First-principles data

CrPtTe4 [P-3m1], (10-10) surface, 10.3 Å film by PBEsol -> mean distance to the closest neighbouring atom 2.624 Å, geometric slab thickness excluding atomic radii 9.121 Å, minimum nearest-neighbour distance 2.586 Å